Calculated properties

At the r2SCAN level, hexagonal La₃MnFeS₇ (P6₃, No. 173) shows a net magnetic moment of 0.00 μB/atom.

According to r²SCAN+rVV10, Cs2Rh3Nb3Te12 (P1) has a computed band gap of 0.52 eV.

At the r2SCAN level, hexagonal KNbCl₃ (P6₃/mmc, No. 194) shows a density of 3.06 g/cm³, an energy above competing phases of 148 meV/atom and a cohesive energy of 3.89 eV/atom.

According to PBE, orthorhombic CaCrO₃ (Pnma, No. 62) has a formation energy of -2.40 eV/atom.

According to PBE, tetragonal Ti₂CrH₆ (I4/mmm, No. 139) has a net magnetic moment of 0.00 μB/atom.

According to r2SCAN, LiCdBO3 (P-6) has a net magnetic moment of 0.00 μB/atom.

According to PBEsol, fully quasi-harmonic, calcite-type gallium orthoborate has a mean linear thermal expansion at 300 K in the full quasi-harmonic approximation by PBEsol of 6.5 10⁻⁶/K.

According to r2SCAN, rhombohedral TiVN₂ (R3̄m, No. 166) (no spin) has a bulk modulus of 316 GPa.

At the r²SCAN+U+rVV10 level, triclinic MnCrI₅ (P1̄, No. 2) shows a formation energy of -0.61 eV/atom.

At the r²SCAN with independent particles and HSE06's gap, at long wavelengths level, Lu2TaO4(AsO4) (I-4) (gap: HSE06, wavelength: 589, thickness: 500) shows a long-wave refractive index by independent particles of 1.99 and a long-wave birefringence by independent particles of 0.068.

According to HSE06, Sr3CaN2Cl2 (Cm) has a computed least direct gap of 3.07 eV, a density of 3.78 g/cm³ and an energy above competing phases of 12 meV/atom.

According to r²SCAN+rVV10, PbSnS3 (C2/m) has a density of 5.52 g/cm³, an energy above competing phases of 95 meV/atom and a cohesive energy of 3.66 eV/atom. Experimentally, PbSnS3 (orthorhombic, Pnma) has a density of 5.96 g/cm³.

At the r²SCAN+U level, BaFeSiO4 (Cc) shows a density of 4.46 g/cm³ and an energy above competing phases of 16 meV/atom.

At the r²SCAN+rVV10 level, CsAuTiSe3 (Cmcm) (remark: the magnetic order is undecided) shows a largest atomic moment of 0.14 μB, a magnetisation of 0.01 T, a size of the spin polarisation at Fermi level of 49 % and a lead of parallel spins over the best other order of 2.2 meV per magnetic atom.

At the r2SCAN level, tetragonal Sr₂CuZnO₄ (P4/mmm, No. 123) shows a largest atomic moment of 0.47 μB, a magnetisation of 0.00 T and a lead of parallel spins over the best other order of -87 meV per magnetic atom.

At the r2SCAN level, Ca3Zn2Si4 (P-62m) shows a bulk modulus of 66 GPa.